DFT results

| Formula | Space group | Theory | Remark | net magnetic moment μ [Bohr magnetons per atom] |
|---|---|---|---|---|
| PaTcGe | P-62m | r2SCAN | - | 0.00 |
| Ir2GaGe | Pmn2_1, no. 31 | PBEsol | - | 0.00 |
| LiNb3SbBr3Cl4 | P3m1 | r2SCAN+rVV10 | - | 0.00 |
| Ti2NbAlC2 | P63/mmc | PBEsol | - | 0.00 |
| Cs2AlOHF5 | P2_1/c, no. 14 | r2SCAN+rVV10 | - | 0.00 |
| CoBeAl3 | Cmcm, no. 63 | r2SCAN | - | 0.00 |
| HoNbB4 | P6/mmm, no. 191 | r2SCAN | 4f moments left out | 0.00 |
| LiGaTi2O6 | P-31m, no. 162 | r2SCAN | - | 0.00 |
| Rb2CuVO4 | Pmn21 | HSE06 | - | 0.00 |
| osmium digermanide | C2/m, no. 12 | r2SCAN | - | 0.00 |
| LiGaTiSiO6 | Cm, no. 8 | PBEsol | - | 0.00 |
| HfBi | Cmcm, no. 63 | r2SCAN | - | 0.00 |
| MoSe2 | P63mc | r2SCAN+rVV10 | - | 0.00 |
| Hf4CN3 | R-3m | r2SCAN | - | 0.00 |
| HgAl2BiSbTe | Cm, no. 8 | r2SCANh | - | 0.00 |
| Nb3TeBr4Cl3 | P3m1 | r2SCAN+rVV10 | - | 0.00 |
| Co3Al2Ge2 | R-3m, no. 166 | r2SCAN | - | 0.00 |
| Ga8Sn3Te17 | P4 | r2SCAN+rVV10 | - | 0.00 |
| AgZn2BO4 | I-42m, no. 121 | r2SCAN | - | 0.00 |
| ScMnCo2 | Fm-3m, no. 225 | r2SCAN | - | 1.10 |
| Mn2FeNiB2 | Fmm2, no. 42 | r2SCAN | - | 1.01 |
| Zn2InNS2 | Cmc2_1, no. 36 | r2SCAN+rVV10 | - | 0.00 |
| BaZnSbP | P4/nmm, no. 129 | rev-vdW-DF2 | - | 0.00 |
| KNaSb2Se4 | P1, no. 1 | r2SCAN+rVV10 | - | 0.00 |